When beta-MgH2 (space group Pa-3) is calculated with r2SCAN, the energy relative to the Pbcn structure is 34.66 meV/atom.
When α-quartz GeO2 is calculated with PBEsol, the energy relative to the Pbcn structure is 74.18 meV/atom.
We ran MACE-MPA-0+D3(BJ) (machine-learned potential) on AlTaO4 (space group I41md) and found that its energy relative to the Pbcn structure is 28.15 meV/atom.